Computed values

Formula & Symmetry & Case & Theory & Remark & Result & experiment \\
\hline
Li2TaPO6 & P4/m & at 4 GPa & DFT (PBE) & - & lattice parameter a 4.987 angstrom; unit-cell parameter c 3.823 angstrom; theoretical density 5.620 g/cm^3; average nearest-neighbor distance 1.874 angstrom; minimum distance from Li to its nearest neighbors 2.333 angstrom; longest Li bond length in the first coordination shell 2.493 angstrom & - \\
Ta$_3$PdSi$_4$ & Pm & - & vdW-DF-cx & - & density of states within about 0.2 eV of the Fermi energy 0.478 states/eV per atom & - \\
Ti$_2$MnFe & P4/mmm & biaxial ε$_∥$ = +2.25%, (001) plane & r2SCAN meta-GGA & doubtful & net magnetic moment μ 0.28 μ_B/atom & - \\
YAl2N3 & P3m1 & - & DFT (PBE) & - & lowest ω$_{opt}$(Γ) (< 0 if imaginary) 83.92 cm^-1 & - \\
Sn3SiC4 & P-43m & -0.5% biaxial strain in the (001) plane & RPBE & - & atomic volume 15.1 A^3/atom & - \\
MgCo$_7$O$_8$ & P3m1 & uniaxial strain ε = -0.75% along [0001] & PBEsol+U & not the ground state & net magnetic moment μ 1.31 μ_B/atom & - \\
WCu & R-3m & - & r2SCAN meta-GGA & - & enthalpy of formation 0.47 eV/atom & - \\
Ba2YNbO6 & P4/mmm & P4/mmm order with 67% unlike pairs & WC & doubtful: it includes the strain energy of another functional's geometry & energy relative to the ordered Fm-3m structure 43.01 meV/atom & - \\
ZrSe$_2$ & P-3m1 & - & PBE+D3(BJ) & - & theoretical density 5.676 g/cm^3; average nearest-neighbor distance 2.684 angstrom; lattice parameter a 3.736 angstrom; unit-cell parameter c 6.032 angstrom; mean bond length between the Zr site and its 6 nearest neighbours 2.684 angstrom & density = 5.48 g/cm³ (hexagonal), a = 3.77, c = 6.138 Å (octahedral coordination) \\
As & Pm-3m & - & r2SCAN meta-GGA & - & theoretical density 6.274 g/cm^3; average nearest-neighbor distance 2.707 angstrom; lattice parameter a 2.707 angstrom; mean bond length between the As site and its 6 nearest neighbours 2.707 angstrom & As (A7, R-3m): density = 5.72 g/cm³ (298 K) \\
CuAu-ordered Ga$_2$AsSb & - & keeping the In$_2$AsSb lattice & DFT (PBE) & - & density of states within about 0.2 eV of the Fermi energy 0.458 states/eV per atom & - \\
LiCuIBr & R3m & - & PET-MAD-S 1.6 (machine-learned potential) & - & lowest ω$_{opt}$(Γ) (< 0 if imaginary) 31.98 cm^-1 & - \\